1. Rh6Zn5B in Immm, (001) surface, 18.4 Å film: AM05 (remark: doubtful) E_vac − E_F 4.31 eV
2. Y3Zn2Si4(110) slab in C2/m, no. 12, 11.3 Å slab: PBEsol E_vac − E_F 3.58 eV
3. IrB3(11-20) slab in P-6m2, no. 187, 4.4 Å slab: PBEsol E_vac − E_F 5.37 eV
4. LaZr2Ga2 in I4/mmm, (100) surface, 8.5 Å film: PBEsol E_vac − E_F 3.43 eV
5. Sc4FeBi in C2/c, (010) surface, 12.4 Å film: HSE06 E_vac − E_F 2.88 eV
6. Ni4CuSn(100) slab in C2/m, no. 12, 11.5 Å slab: r2SCAN E_vac − E_F 4.40 eV
7. SrAg2Bi2 in P4/nmm, (100) surface, 9.5 Å film: HSE06 E_vac − E_F 3.92 eV
8. TaNi5 in C2/m, (110) surface, 12.8 Å film: HSE06 E_vac − E_F 4.70 eV
9. V4Ni2P3, thin film exposing the (010) face, t_film ≈ 10 Å, surface ∥ parent {10-10}_hex, Nb replacing the outermost V: HSE06 E_vac − E_F 3.77 eV
10. Pd6InBi2, (10-10) film, about 13 Å thick (on the ordered crystal's own axes), with Ni for the outermost Pd: PBEsol E_vac − E_F 4.40 eV
11. Sc3As2S, thin film exposing the (010) face, approximately 8 Å thick, with Ga on the outermost Sc sites: BEEF-vdW (remark: doubtful) E_vac − E_F 5.14 eV
12. Nb4Rh in R-3m, (10-11) surface, 11.4 Å film: r2SCAN E_vac − E_F 3.66 eV
13. FeZn in P4/mmm, (110) surface, 10.7 Å film: r2SCAN E_vac − E_F 4.36 eV
14. Hf2Ga2Al(100) slab in Fdd2, no. 43, 4.7 Å slab: BLYP E_vac − E_F 3.53 eV
15. Y6N5F(010) slab in C2/m, no. 12, 10.3 Å slab: r2SCAN E_vac − E_F 2.97 eV
16. Sc8AgGa2 in C2/m, (110) surface, 4.4 Å film: HSE12 E_vac − E_F 3.12 eV
17. TiNi2CuAl2 in Amm2, (010) surface, 4.2 Å film: PBEsol E_vac − E_F 4.66 eV
18. BaSr in P-3m1, (10-10) surface, 7.4 Å film: r²SCAN+SOC E_vac − E_F 2.37 eV
19. Ca2MgAu(110) slab in P4/mmm, no. 123, 5.1 Å slab: r2SCAN E_vac − E_F 2.68 eV
20. Zr3Sn, thin film exposing the (001) face, approximately 10 Å thick, with Ge on the outermost Sn sites: PBEsol E_vac − E_F 3.94 eV
21. PdIn4 in P4/nbm, (001) surface, 17.4 Å film: LDA E_vac − E_F 4.01 eV
22. Sc2Zr2Ag(110) slab in I4/mmm, no. 139, 6.7 Å slab: PBEsol E_vac − E_F 3.41 eV
23. MnSi2, (001) film, about 15 Å thick, with Sn for the outermost Si: HSE06 (remark: doubtful) E_vac − E_F 4.72 eV
24. ZrPtSi in P-62m, (10-10) surface, 9.5 Å film: N12 E_vac − E_F 4.21 eV
25. CoPd2(010) slab in Immm, no. 71, 9.2 Å slab: AM05 E_vac − E_F 4.66 eV
26. MgCu5 in C2/m, (100) surface, 15.5 Å film: r²SCAN+D3(BJ)-ATM E_vac − E_F 4.39 eV
27. NiGe in P6/mmm, (10-10) surface, 5.7 Å film: r2SCAN E_vac − E_F 4.74 eV
28. Ti4Fe(100) slab in I4/m, no. 87, 7.1 Å slab: HSE06 E_vac − E_F 3.51 eV
29. ZrNiAuAl(10-10) slab in P-3m1, no. 164, 14.7 Å slab: SOGGA E_vac − E_F 3.86 eV
30. RuCo2Ni(11-20) slab in R3m, no. 160, 7.6 Å slab: HSE06 (remark: doubtful: the run may have ended in a false, metastable or unconverged electronic or spin state) E_vac − E_F 4.20 eV
31. Nb2CoAl3, thin film exposing the (10-10) face, thickness: approx. 13 Å, indexing: ordered cell, substitution: Ti for outermost Al: PBEsol E_vac − E_F 3.80 eV
32. Hf2InC(11-20) slab in R3m, no. 160, 8.2 Å slab: r²SCAN+SOC E_vac − E_F 3.38 eV